Crystal; Space group; System; Method; Result
La10Bi3Sb3; P-62m; antimony-121 Mössbauer spectra; r2SCAN+rVV10; "isomer shift against InSb (Sb) 1.25 mm/s; quadrupole coupling (Sb) -2.30 mm/s; field gradient Vzz (Sb) 5.25 ×10²¹ V/m²; field gradient's asymmetry (Sb) 0.83"
ZrNi5Al2; I4/mmm; -; r2SCAN; "shear modulus 81.4 GPa; Young's modulus 212 GPa; Poisson ratio 0.30; density 7.39 g/cm³; hydrostatic bulk modulus 180 GPa; universal anisotropy index 0.97"